{"compound": "H2O2 on Ir(111) with 9.7 preadsorbed O atoms per nm²", "system": "1.03 nm² cell", "method": "rev-vdW-DF2", "remark": "the layer rearranges into a higher form than its reference, and a lower one may exist; the search may have missed a lower arrangement of the layer", "nearest surface Ir distance from adsorbate O [Å]": 2.24, "oxygen–hydrogen bond length in the adsorbate [Å]": 0.99, "O–O bond distance in the adsorbate [Å]": 1.47}